First-principles data

Within DFT-r2SCAN, rhombohedral intermetallic Y$_{4}$Rh$_{3}$Pt$_{9}$ in #166 is found to have a volume of 18 Å³/atom.